Task: estimate the hybrid DFT (HSE06) result for the Ag_{Ga} defect in monoclinic Ga2O3 (charge 0, spin 1, on the Ga site with 6 O at a mean 2.00 Å, about Cs symmetry, nucleus: O with 2 Ga at 1.81 to 1.82 Å and 1 Ag at 2.08 Å, 2.08 Å from the atom with the most spin).
Answer: principal component of A(¹⁷O) with the smallest absolute value -34.6 MHz, ¹⁷O HFC principal value Aii (second largest in magnitude) -34.9 MHz, ¹⁷O principal hyperfine coupling constant (largest in magnitude) -70.2 MHz and core spin-polarisation contribution to A_iso(¹⁷O) 9.03 MHz

Q: What does hybrid DFT (HSE06) give for Mg on Zr's site next to interstitial H in monoclinic ZrO2 (P21/c) (charge 0, spin 1/2, about C1 symmetry, nucleus: O with 1 H at 1.74 Å, 2 Zr at 2.07 to 2.12 Å and 1 Mg at 2.11 Å, 2.7 Å from the atom with the most spin) (remark: this charge is never the stable one)?
A: The principal component of A(¹⁷O) with the smallest absolute value is -2.04 MHz, the ¹⁷O HFC principal value Aii (second largest in magnitude) is -2.24 MHz, the ¹⁷O principal hyperfine coupling constant (largest in magnitude) is -20.0 MHz and the core spin-polarisation contribution to A_iso(¹⁷O) is 4.81 MHz.

Q: What does hybrid DFT (HSE06) give for F on O's site next to Nb on Hf's site in monoclinic HfO2 (P21/c) (charge 0, spin 1, on the O site with 3 Hf at a mean 2.08 Å, about C1 symmetry, nucleus: O with 3 Hf at 2.12 to 2.24 Å and 1 Nb at 2.21 Å, 2.21 Å from the atom with the most spin)?
A: The principal component of A(¹⁷O) with the smallest absolute value is 1.00 MHz, the ¹⁷O HFC principal value Aii (second largest in magnitude) is 4.11 MHz, the ¹⁷O principal hyperfine coupling constant (largest in magnitude) is -4.25 MHz and the core spin-polarisation contribution to A_iso(¹⁷O) is 1.31 MHz.

Q: What does hybrid DFT (HSE06) give for C_{Al}–Mg_{Al} in α-Al2O3 (R-3c) (charge +2, spin 1, about C1 symmetry, nucleus: O with 4 Al at 1.88 to 2.05 Å, 4.47 Å from the atom with the most spin)?
A: The principal component of A(¹⁷O) with the smallest absolute value is 1.52 MHz, the ¹⁷O HFC principal value Aii (second largest in magnitude) is 1.73 MHz, the ¹⁷O principal hyperfine coupling constant (largest in magnitude) is -46.1 MHz and the core spin-polarisation contribution to A_iso(¹⁷O) is 13.3 MHz.